amorphous indium gallium zinc oxide with an atomic ratio of In:Ga:Zn = 4:2:3, O atom (neighbours Ga at 1.81 Å (which has 4 O), Ga at 1.87 Å (4 O), Ga at 1.91 Å (4 O); 2.42 Å from the defect) at an O vacancy (charge +2; the missing O was bonded to 2 In and 2 Ga; nearest metals Ga at 2.3 Å, In at 2.3 Å, Ga at 2.6 Å, In at 2.6 Å and In at 3.4 Å)
functional: HSE06 on r2SCAN geometries
remark: such values missed their lab check; a learned potential made the glass
C_Q(¹⁷O): 6.10 MHz
quadrupole asymmetry parameter η: 0.27

the reaction Ti(N(CH3)2)2Cl* + AlH(CH3)2Cl* → Ti(N(CH3)2)2(CH3)Cl* + AlH(CH3)Cl* on Al-terminated Al3Ti(110)
functional: harmonic transition-state theory on RPBE//rev-vdW-DF2
log10(k$_{f}$/s⁻¹) at 200 °C, per site at unit coverages: -1.2
log10(k$_{f}$/s⁻¹) at 300 °C, per site at unit coverages: 0.9
log10(k$_{f}$/s⁻¹) at 400 °C, per site at unit coverages: 2.5
log10 of the site-normalized backward rate constant in s⁻¹ at unit coverages, 300 °C: 4.6

Cl-terminated Si(001)-(2×1), reaction GeH2(g) + Cl* → GeH2Cl* (insertion in a surface bond) at a surface Ge atom next to Si, 2.36 nm² cell
functional: transition-state theory on ωB97M-V//r2SCAN+rVV10
remark: not checked against measurements; a barrierless path may exist
log k (base 10, s⁻¹) referenced to the adsorbed state, T = 800 °C: 11.6
log k (base 10, s⁻¹) referenced to the adsorbed state, T = 1000 °C: 11.8

amorphous indium gallium zinc oxide with an atomic ratio of In:Ga:Zn = 4:1:1, In atom (bonded to 5 O; to 6 O without the defect; 2.56 Å from the defect) at interstitial H (charge +1; as a hydroxyl; nearest metals Ga at 2.4 Å, In at 2.6 Å, In at 2.6 Å, In at 2.9 Å and Ga at 3.2 Å)
functional: LAK on r2SCAN geometries
remark: such values missed their lab check, which had only other elements; a learned potential made the glass
¹¹⁵In quadrupole coupling C_Q (eQV_zz/h): -130 MHz

baddeleyite (ZrO$_{2}$), (H$_{\mathrm{i}}$ + F$_{\mathrm{O}}$) complex, charge 0, on the O site with 3 Zr at 2.05 to 2.16 Å, atom: Zr with 1 H at 2.01 Å, 6 O at 2.10 to 2.26 Å and 1 F at 2.20 Å, 2.0 Å from the defect
functional: r2SCAN
QTAIM atomic charge of Zr in the ground state: 2.60 e
Bader charge difference Δq of Zr (defective minus pristine crystal): -0.06 e

magnesium-doped ZrO$_{2}$, monoclinic P21/c polymorph, 3.12% cation-site substitution, 1.56% of O sites vacant as compensation, clamped to the polar phase's (001) plane at 0% biaxial strain, in its own lowest orientation, one quasi-random Zr31MgO63 cell
functional: r2SCAN
remark: not checked against measurements
orientationally averaged static dielectric constant, clamped cell: 19.7
clamped static out-of-plane κ for the long axis along the film normal and the 2-fold axis in the film plane: 16.7
average high-frequency dielectric constant ε$_{∞}$: 4.80
minimum principal value of the static relative permittivity tensor at fixed strain: 16.4
intermediate principal static κ at fixed strain: 21.2
largest principal static relative permittivity ε^S: 21.5

yttrium- and cerium-doped Pca2_1 HfO$_{2}$ with the two dopants on 12.5% and 6.25% of the cation sites respectively and 3.12% of the O sites vacant for charge compensation, stress-free, one quasi-random Hf26Y4Ce2O62 cell, single domain, axis 1 the long one and 3 along the polarization as counted from fluorite
functional: HSE06
remark: not checked against measurements; the polar phase is strongly distorted
piezoelectric modulus d$_{33}$: -1.5 pm/V
piezoelectric modulus d$_{31}$: 4.0 pm/V
piezoelectric modulus d$_{32}$: -1.7 pm/V
piezoelectric modulus d$_{15}$: 2.2 pm/V
piezoelectric modulus d$_{24}$: 11.3 pm/V
effective piezoelectric coefficient d33,f of a clamped film along c: -1.16 pm/V

amorphous indium gallium zinc oxide with an atomic ratio of In:Ga:Zn = 1:4:1, O atom (bonded to 2 In and 1 Ga; to 2 In, 1 Ga and 1 Zn without the defect; 3.50 Å from the defect) at interstitial H (charge -1; as a hydroxyl; nearest metals Ga at 2.4 Å, Ga at 2.5 Å, In at 2.6 Å, Ga at 2.7 Å and In at 2.9 Å)
functional: r2SCAN
remark: not checked against measurements; a learned potential made the glass; metals trap two of the electrons, and in HSE06 such forms are almost never as stable as charge +1; includes a lasting rearrangement of the glass; without the cell's charged background, about 0.2 eV higher per unit of positive charge; with the core hole its sign may differ
initial-state O 1s core-level shift (CLS) from the mean O binding energy in the defect-free film: -0.34 eV
defect-induced initial-state shift in the O 1s binding energy of the same atom: -0.37 eV

cation-deficient wurtzite ZnO with 2.08% of cation sites vacant to compensate Si on 2.08% of cation sites, stress-free, one quasi-random Zn46SiO48 cell, single domain
functional: r2SCAN
remark: not checked against measurements
piezoelectric tensor component e$_{33}$: 1.23 C/m²
piezoelectric tensor component e$_{31}$: -0.63 C/m²
piezoelectric tensor component e$_{15}$: -0.49 C/m²
e31,f: -1.25 C/m²

MgNi6Ge6 in P6/mmm, r2SCAN structure
functional: HSE06 + Boltzmann transport with a constant mean free path
remark: the same calculation in r2SCAN missed its lab check; so anisotropic that a polycrystal's value can lie far from the mean
Hall carrier concentration n$_{H}$ at 295 K (from the magnitude of the mean R$_{H}$): 2.31 ×10²² cm⁻³
μ$_{H}$/λ at 295 K (mean free path λ in nm): 2.05 cm²/(V s)

the reaction SiH2F2* → SiHF2* + H* on Si-terminated TaSi2(10-12)
functional: harmonic transition-state theory on rev-vdW-DF2
remark: this method missed its lab check on barriers
log10 of the forward rate coefficient in s⁻¹ at 200 °C: 12.7
log10 of the forward rate coefficient in s⁻¹ at 300 °C: 12.8
log10 of the forward rate coefficient in s⁻¹ at 400 °C: 12.9
log10 of the site-normalized backward rate constant in s⁻¹ at unit coverages, 300 °C: 10.5
log10 of the reactive sticking coefficient at 300 °C: 0.0

ionizing electron–Mo(CO)(N2) collision in the gas phase that yields the Mo(N2) cation, a neutral CO fragment and 2 free electrons
functional: PBE0-D3(BJ)//ωB97X-D3(BJ)
remark: not checked against measurements; a ground state's spin is unsure
thermodynamic threshold (T = 0 K): 7.91 eV